Calculated properties

[r2SCAN+rVV10] α-cristobalite SiO2(101) slab bearing 4.9 single silanols (≡Si-OH) per square nanometer of surface, band of the Si-O stretch of OH bonded to Si (2 modes per cell) at the reacting site before the step Hf-O-H* + SiCl4 → Hf-O-SiCl3* + HCl (earlier: HfCl4 binds at O-H and loses Cl as HCl, then H2O replaces the grafted group's Cl with OH, releasing HCl (three times)), cell area 1.6 nm²: mean length of the stretching bonds = 1.615 Å, Cartesian force constant between the bond's two atoms (along the bond) = 28.1 eV/Å², share of the named motion in the band = 68 %
[r2SCAN+rVV10] otherwise H-terminated Si(001)-2×1, band of the symmetric Ge-H stretch of GeH3 bonded to Ge (one mode per cell) at the reacting site after the step Ge2H6(g) → Ge2H5* + H* (at the two atoms of one dimer (bare Si and bare Ge)), cell area 2.4 nm² (remark: the product may have lower forms): mean length of the stretching bonds = 1.530 Å, Cartesian force constant between the bond's two atoms (along the bond) = 15.6 eV/Å²